PBE0-D3(BJ) gives the gas-phase reaction AlBr2I → AlBr2 + I (remark: not checked against measurements) a ΔH_298K of reaction of 319.0 kJ/mol and a reaction entropy at 298 K and 1 bar of 131 J/(mol K).

transition-state theory with Eckart tunneling on r2SCAN-D4//ωB97X-D3(BJ) gives the gas-phase oxidative addition Rh(Me-amd)(CO) + NH3 → RhH(Me-amd)(NH2)(CO) (Me-amd: N,N'-dimethylacetamidinate) (remark: the same calculation in ωB97M-V missed its lab check on rates; may be far slower at low pressure; the pair may be trapped as a complex) a log₁₀[k∞(100 °C)/(cm³ molec⁻¹ s⁻¹)] of -10.9, a log₁₀[k∞(200 °C)/(cm³ molec⁻¹ s⁻¹)] of -11.5, a log₁₀[k∞(300 °C)/(cm³ molec⁻¹ s⁻¹)] of -11.9 and a log₁₀[k∞(400 °C)/(cm³ molec⁻¹ s⁻¹)] of -12.1.

r2SCAN ΔSCF on HSE06 geometries gives an O atom (bonded to 2 Si at 1.59 to 1.62 Å with an angle of 133°; 4.9 Å from the defect's centre; 4.7 Å into the amorphous SiO2 from the interface) at an O vacancy (charge 0; 4.4 Å into the amorphous SiO2 from the interface) in a stack of model 2 of the amorphous SiO2/amorphous InGaZnO4 heterostructure (remark: atoms' shifts narrowly missed their lab check; one small model of the interface; includes this model's interface dipole) an O 1s core-electron binding energy shift (ΔCEBE), zeroed at the interior average of the amorphous InGaZnO4 film without the defect of 2.05 eV.

r2SCAN+rVV10 on r2SCAN geometries predicts that Cu_i in amorphous GeSe (mean over cells' lowest sites) (remark: not checked against measurements; a learned potential made the glass) has a charge-state transition level (-/+) referenced to the VBM of 0.45 eV.

PBEsol ΔSCF on r2SCAN+rVV10 geometries gives an O atom (in C4H10O3P; bonded to P; accepting an H bond from O) of reacted BuPO3H2 (split into C4H10O3P (on Zr) and H (on O)) on ZrO2(-111) (monoclinic, hydroxylated, bridging OH at 4.5 nm⁻²) (coverage 0.75 per nm²) (remark: not checked against measurements; other products may be lower) a core-level O 1s binding-energy shift (relative to O bonded to P in gaseous BuPO3H2) of -1.09 eV.

ωB97M-V//ωB97X-D3(BJ) gives gaseous Co(MeCp)(CO) (name: carbonyl(methylcyclopentadienyl)cobalt) (remark: a ground state's spin is unsure) an IE_ad of 7.06 eV.

HSE06-D3(BJ)//r2SCAN+rVV10 with a ωB97M-V cluster correction predicts that the etch step (*Ge)(*GeH)(*Si)Si(OH) + HF(g) + HF(g) → (*Ge)(*Si)SiF(OH) + *GeH2 + HF(g) (HF breaking the Si-Ge dimer bond, with a second HF as the proton's relay) on (100)-oriented Si0.5Ge0.5 with every surface dimer passivated as Si–OH and Ge–H, on alternate sides of the dimer row (at the Si that starts bonded to O at 1.66, Si at 2.36, Ge at 2.40 and Ge at 2.46 Å, whose 2.46 Å bond breaks, 1.22 nm² cell) (remark: r2SCAN+rVV10 missed its lab check on barriers; one random arrangement of the alloy) has an intrinsic activation barrier (referenced to the adsorbed reactants) of 1.60 eV, a TS energy relative to isolated reactants of 0.51 eV and a reverse barrier height measured from the adsorbed product state of 2.45 eV.

r2SCAN-D4//ωB97X-D3(BJ) predicts that the gas-phase dissociation AlCl2(OEt) → AlCl(OEt) + Cl (remark: not checked against measurements) has a bond dissociation energy at 0 K of 4.95 eV.

rev-vdW-DF2 on r2SCAN+rVV10 geometries gives single V atom on free-standing monolayer 1H-WSe2 with a single W vacancy (remark: not checked against measurements; leaving the opening costs more) an energy barrier for passing through the monolayer from its lowest-energy site of 6.28 eV.

PBEsol ΔSCF on r2SCAN+rVV10 geometries gives a C atom (bonded to 3 H and Si; one of 3 alike) of gaseous trimethyl(pyrrolidino)silane (SiMe3(NC4H8)) (isolated molecule) a C 1s CEBE (vs. vacuum, calibrated to one measured line) of 289.63 eV and a shift in C 1s core ionisation energy relative to carbon attached to 4 H in CH4 gas of -1.21 eV.

r2SCAN ΔSCF on HSE06 geometries predicts that a Si atom (bonded to 2 O at 1.64 to 1.66 Å and 2 Si at 2.42 to 2.45 Å; 0.7 Å from the defect's centre; at the interface) at a Si vacancy (charge -2; 0.6 Å into the Si from the interface) in a stack of Si4O5N2/Si(001) interface (remark: atoms' shifts narrowly missed their lab check; one small model of the interface; atoms move off their sites; the frozen core made Si's shifts 12% too large in test molecules) has a defect-induced shift in the Si 2p binding energy of the same atom of 1.14 eV.

r2SCAN+rVV10 gives InGaZnO4 (amorphous, initially bare) after 2-for-1 substitution of F for O at 0.9 O sites per square nanometer (1.16 nm² cell) (remark: one patch of a glass that a learned potential made) a N_broken (back bonds, per cell) of 0.0.

LDA on r2SCAN+rVV10 geometries predicts that Gd_Hf–V_O complex at the 180° (010) domain wall in orthorhombic Pca2_1 HfO2 (with the tetragonal pattern reversed and the polar layers in register, which is locally Pbca, charge +1, defect at (0, 0, 0) and (0.25, -0.25, -0.25) of the non-polar parent's cell, 3-fold O site, one defect per 53 Å² of wall) (remark: not checked against measurements; the defect partly reverses its neighbours; the defect changes its form as the wall passes; the defect's form is only metastable; uncorrected for its images' field, which can attract the wall) has an absolute value of the defect energy difference between the two domains of 0.242 eV.

r²SCAN gives an O atom (bonded to 3 Ga at 1.87 to 1.98 Å) in amorphous oxide of In and Ga in the atomic ratio 1:5 (defect-free, quenched sample 2) (remark: such values missed their lab check; a learned potential made the glass) a C_Q(¹⁷O) of 4.70 MHz and a quadrupolar asymmetry parameter ηQ of 0.20.

ωB97M(2)//PBE0-D3(BJ) predicts that the gas-phase reaction ZnHMe → ZnH + Me (remark: the same calculation in ωB97M-V missed its lab check) has a DH_298 (bond dissociation enthalpy) of 315.7 kJ/mol.

r2SCAN+rVV10 gives the reaction Si-N + HCl → Si-Cl + H-N of one molecule with one Si-N bond in amorphous SiOCN with 11% H (modelled as Si40O40N18C10H14) (lowest found in a search over such bonds) (remark: this method missed its lab check on reaction energies; the glass is a bond-switching model) a ΔEr with respect to the isolated gas molecule and the empty glass host (exothermic if < 0) of -1.14 eV.

HSE06 gives a Si dangling bond back-bonded to three Si atoms near the HfO2/Si(001) interface (0.7 Å into the Si from interface 2, the lower (001) face of Si against HfO2, total charge 0, reaction: Si• + H2O → Si-OH + H) (remark: one path at one site in one model; the molecule starts bonded to another atom; the released atom ends up bonded, not free; an end point may not be fully relaxed; the path dips below its end; not checked against measurements) an EFS − EIS of -0.34 eV.

r2SCAN+rVV10//rev-vdW-DF2 predicts that solid Ga(C12H22N3)(Me)2 (C12H22N3 has SMILES CN(C)Cc1ccc(CNC(C)(C)C)[n-]1) (molecular crystal, space group P21/c, 4 formula units per primitive cell, hypothetical packing copied from the Al analogue) (remark: the same calculation in rev-vdW-DF2 missed its lab check on differences between like compounds) has a sublimation energy excluding zero-point and thermal contributions of 133.2 kJ/mol and an approximate solid-to-gas enthalpy change at 298 K (static energy change − 2RT) of 128.2 kJ/mol.

HSE06 predicts that a cobalt interstitial defect in tantalum(V) nitride [#63] has a nearest-neighbour distance dNN of Co (neighbour: N), charge +2 of 2.20 Å and a nearest-neighbour distance dNN of Co (neighbour: N), charge +1 of 2.02 Å.

optB88-vdW//rev-vdW-DF2 predicts that Al(C2H5)3 adsorbed on Al-terminated Al3Ta(110) (remark: the same calculation in rev-vdW-DF2 missed its lab check on binding energies; some starts fell apart, so it may be short-lived) has a harmonic-oscillator adsorption free energy at 10 Pa, 200 °C of 0.09 eV, a harmonic-oscillator adsorption free energy at 10 Pa, 300 °C of 0.40 eV and a harmonic-oscillator adsorption free energy at 10 Pa, 400 °C of 0.69 eV.

r2SCAN+rVV10 predicts that the reaction Al (adatom) + Si (top layer) → Al (top layer) + Si (adatom) (incorporation of an adatom) on biaxially strained (+3.0%) clean Si(001)-(2×1) (2.51 nm² cell) (remark: a bare dimer is flat rather than buckled in some state; includes a rearrangement of the surface; on this stretched face a flat dimer may be lower) has an average distance from the Al adatom to its bonded host neighbors of 2.55 Å.

PBEsol ΔSCF on r2SCAN+rVV10 geometries gives an F atom (in F4HMoO; bonded to Mo; one of 2 alike) of the adsorbed product of the step O-MoF5* + H2O → O-MoF4(OH)* + HF (earlier: MoF6 binds at O-H and loses F as HF) on hydroxylated m-HfO2(-111) slab with 2.3 singly coordinated and 2.3 bridge-bonded OH groups per nm² of surface (coverage 0.76 per nm²) (remark: not checked against measurements; the product may have lower forms) a F 1s XPS chemical shift referenced to the F atom bonded to Mo in the free MoF6 molecule of -2.70 eV.

r2SCAN+rVV10 predicts that HCl adsorbed on the hydroxylated (110) surface of rutile SnO2 carrying 4.7 terminal and 4.7 bridging OH per nm² (coverage 0.78 per nm², intact) (remark: at best metastable, as a reacted form is lower in r2SCAN+rVV10) has a surface preparation energy (distortion to the adsorption geometry) of 0.22 eV, an adsorbate contribution to the deformation energy of 0.34 eV, an interaction energy between the distorted adsorbate and distorted surface of -1.10 eV, a dispersion component of the adsorption energy from the nonlocal correlation functional of -0.13 eV, a ΔZPVE upon adsorption of 0.03 eV and a highest harmonic ν̃ of the adsorbate of 1162 cm^-1.

PBE0-D3(BJ)//ωB97X-D3(BJ) predicts that the gas-phase dissociative ionization e⁻ + MoMeF5 → MoMeF4⁺ + F + 2 e⁻ (remark: not checked against measurements; a ground state's spin is unsure) has an Eth (thermochemical, 0 K) of 12.40 eV.